[LDA] InGa2TeSe2, atomically thin sheet, ΔL/L0 = +3% along the in-plane direction orthogonal to a shortest lattice vector, other dimensions clamped: me* = 0.15 m₀